orthorhombic SiGe (space group Pmm2, no. 25), neutral V(Ge) defect (next to 1 Ge and 3 Si), 32-atom cell, Ge-rich / AM05 (remark: doubtful: it includes the strain energy of another functional's geometry) / E_f 3.61 eV
zinc-blende ZnS (space group F-43m), neutral S vacancy, 32-atom cell, Zn-rich / DFT-PBEsol / E_f 2.12 eV
rhombohedral In4P3As (space group R3m, no. 160), neutral As(In) defect (site 2 of 4), under +1% of biaxial strain in the (0001) plane ({111} on the underlying cubic axes), 32-atom cell, from the pure elements / DFT-PBEsol / E_f 1.77 eV
1T-PtSe2 (space group P-3m1), neutral Se vacancy, 27-atom cell, Pt-rich / DFT-PBEsol (remark: doubtful: it includes the strain energy of another functional's geometry) / E_f 1.80 eV
GeBi4Te7 (space group P-3m1), neutral Te interstitial, 36-atom cell, from the pure elements / MACE-MPA-0 (machine-learned potential) (remark: doubtful: it includes the strain energy of another functional's geometry) / E_f 1.30 eV
trigonal In2AlP3 (space group P-3m1, no. 164), neutral V(In) defect, 24-atom cell, from the pure elements / DFT-PBE / E_f 1.89 eV
monoclinic Nb2AsP (space group Cc, no. 9), neutral V(P) defect (site 1 of 2), 32-atom cell, from the pure elements / DFT-PBEsol / E_f 4.78 eV
zeta′-Au5Sn, neutral Sn(Au) defect (next to 9 Au and 3 Sn), 24-atom cell, Sn-rich / DFT-PBE (remark: doubtful) / E_f 0.31 eV
Ga2TeSe, neutral V(Ga) defect (next to 1 Ga and 3 Te) in a sheet, 36-atom cell, from the pure elements / DFT-PBEsol (remark: doubtful) / E_f 2.31 eV
rhombohedral WV6N7 (space group R-3, no. 148), neutral N(i) defect, 28-atom cell, from the pure elements / DFT-PBEsol / E_f 4.06 eV
monoclinic magnesium metavanadate (space group C2/m, no. 12), neutral Vac(O) defect (3-fold site), 27-atom cell, from the pure elements / DFT-PBEsol (remark: doubtful: it includes the strain energy of another functional's geometry) / E_f 4.76 eV
triclinic VCrP2Se8 (space group P1, no. 1), neutral Cr(P) defect, 36-atom cell, from the pure elements / PET-OMat-S (machine-learned potential) (remark: doubtful: it includes the strain energy of another functional's geometry) / E_f -0.50 eV